r2SCAN, with faces that a learned potential relaxed and DFT didn't predicts that Ni2B (I4/mcm, tetragonal) has a formation energy of a 5 nm nanoparticle from MLIP-relaxed slabs (no DFT relaxation) of -0.107 eV/atom.

r2SCAN predicts that BaSrLaBiO6 (P-1, triclinic) has a bulk modulus B0 of 116 GPa.

RPBE gives FeGe(100) (C2/m, monoclinic) a RPBE ΔE_ads(*H) of -0.52 eV, a RPBE ΔE_ads(*N) of 0.59 eV and a hydrogen adsorption energy minus nitrogen adsorption energy calculated with the RPBE functional of -1.103 eV.

Experiment gives InVO4 (CrVO4-type, Cmcm) a bulk modulus of 69 GPa. r2SCAN predicts that monoclinic InVO4 (C2/m, monoclinic) has a bulk modulus B0 of 131 GPa.